Calculated properties

Formula, Symmetry, System, experimental value, Functional, Remark, Result
orthorhombic rubidium potassium sulfide RbKS, #62, -, -, PBEsol+D3(BJ), -, theoretical band gap 2.16 eV
hexagonal La2O3, P-3m1, -1.5% uniaxial strain along [11-20], "unstrained La2O3 (P-3m1): electronic permittivity = 4 (from refractive index squared), refractive index = 2.03 (at 589 nm)", r2SCAN+D3(BJ)-ATM, -, mean electronic relative permittivity 4.444; long-wavelength refractive index (mean over directions) 2.108
trigonal BaMg2P2O8, #147, -, -, DD-r2SCANH, -, theoretical smallest direct gap 9.063 eV
Ca2PdAu, Amm2, -, -, PET-OMAD-S (machine-learned potential), -, shear modulus (Hill average) 24.56 GPa; Young's modulus (Hill average) 63.64 GPa; Poisson's ratio (Hill average) 0.296; longitudinal speed of sound in a polycrystal 3.531 km/s; transverse speed of sound in a polycrystal 1.901 km/s; elastic Debye temperature 220.8 K
orthorhombic VW2C2N, #38, on the lattice of NbW2C2N, -, PBEsol+DMFT, -, largest lasting moment of a d shell in the paramagnet 0.044 μB; largest instantaneous moment of a d shell 1.736 μB; mass enhancement of the quasiparticles 1.130
tetragonal copper scandium sulfide CuScS2, #122, -, -, HSE06, -, lowest optical phonon at the zone centre (negative if imaginary) 64.72 cm⁻¹
orthorhombic strontium bismuth arsenide SrBiAs, #63, -, -, r2SCAN, doubtful: it includes the strain energy of another functional's geometry, formation energy -0.80 eV/atom
Ca2Zn2SeS3, C2, -, -, PET-OMAD-S (machine-learned potential), without LO-TO splitting, highest zone-center phonon 332 cm-1
Pb3CdS2Se2, R3m, "-4.5% uniaxial strain along [11-20], other dimensions held", -, r2SCAN, -, lowest optical phonon at the zone centre (negative if imaginary) 39.72 cm⁻¹
Zn3AsCl3, Pm, -, -, PET-OMAD-S (machine-learned potential), -, shear modulus (Hill average) 12.48 GPa; Young's modulus (Hill average) 32.54 GPa; Poisson's ratio (Hill average) 0.304; longitudinal speed of sound in a polycrystal 3.522 km/s; transverse speed of sound in a polycrystal 1.868 km/s; elastic Debye temperature 212.5 K
orthorhombic ordered Hf0.5Zr0.5Se5, #38, -, -, r2SCAN+D3(BJ), -, density 5.617 g/cm³; mean distance to the nearest neighbour 2.540 Å; lattice constant a 12.33 Å; lattice constant b 3.693 Å; lattice constant c 13.75 Å; mean distance from Zr to its 8 nearest neighbours 2.738 Å
rhombohedral indium gold phosphide In2Au3P5, #160, -, -, PBEsol, -, density 7.218 g/cm³; mean distance to the nearest neighbour 2.415 Å; lattice constant a 4.001 Å; lattice constant c 48.57 Å; mean distance from the P site to its 4 nearest neighbours 2.447 Å
hexagonal cesium palladium hydride CsPdH3, #194, -, -, HSE06, -, volume 18.5 Å³/atom
InAlGa2P3As, Pm, -, -, HSE06, doubtful: it includes the strain energy of another functional's geometry, formation energy -0.50 eV/atom
tetragonal LaIrGa3 intermetallic, #107, -, -, MACE-MPA-0 (machine-learned potential), -, volume 20.4 Å³/atom
tetragonal SrCuSeF, #129, +1% uniaxial strain along [110], -, PET-OMAD-S (machine-learned potential), -, "energy relative to the unstrained cell 0.332 meV/atom; uniaxial stress, positive in tension 0.612 GPa"
triclinic Hf2Sn2Te3S5, #1, -, -, rev-vdW-DF2, doubtful: it includes the strain energy of another functional's geometry, formation energy -0.87 eV/atom
tetragonal iridium silicide IrSi2, #140, -, -, HSE06, -, formation energy -0.46 eV/atom
cubic RbPN2, #227, -, -, r2SCAN, -, lowest optical phonon at the zone centre (negative if imaginary) -56.12 cm⁻¹
tetragonal Sr2Pd intermetallic, #139, -, -, LAK, -, volume 36.5 Å³/atom
trigonal VMo2S5Se, #156, on the lattice of WMo2S5Se, -, HISS, -, largest spin moment on one atom 1.145 μB
tetragonal HgMgC4N4S4, #82, -, -, PBEsol, -, bulk modulus 5 GPa
ZrPd2Au, I4/mmm, -, -, EAM (force field), -, volume 17.8 Å³/atom
trigonal Sr3S2Se, #164, -, -, AM05, doubtful: it includes the strain energy of another functional's geometry, formation energy -2.24 eV/atom
D022 HfAl3, -, -, -, PET-OMat-S (machine-learned potential), -, volume 17.3 Å³/atom
trigonal ZnIr2Sn2 intermetallic, #164, -, -, MACE-MPA-0 (machine-learned potential), -, elastic constant C44 49.79 GPa; Poisson's ratio (Hill average) 0.352; longitudinal speed of sound in a polycrystal 3.933 km/s; transverse speed of sound in a polycrystal 1.879 km/s; elastic Debye temperature 238.0 K
tetragonal BaCuSn3 intermetallic, #107, -, -, HSE06, -, volume 27.0 Å³/atom
HfIrCu, Cmcm, -1.6% biaxial strain in the (010) plane, -, r2SCAN, -, lowest optical phonon at the zone centre (negative if imaginary) 86.64 cm⁻¹
orthorhombic Pb3CdSSe3, #44, -, -, HSE12, -, theoretical band gap 1.52 eV
hexagonal YSc3 intermetallic, #194, -, -, HISS, -, volume 27.8 Å³/atom
trigonal hafnium niobium carbide Hf2NbC3, #164, -, -, LDA, -, formation energy -0.90 eV/atom
trigonal Mg3Zn5S5Te3, #156, -, -, r2SCAN, -, lowest optical phonon at the zone centre (negative if imaginary) 20.98 cm⁻¹; mean lattice thermal conductivity at 300 K 5.207 W/(m K); lattice thermal conductivity across the c axis at 300 K 6.538 W/(m K); lattice thermal conductivity along the c axis at 300 K 2.546 W/(m K); mean lattice thermal conductivity at 300 K with a single isotope of each element 5.370 W/(m K)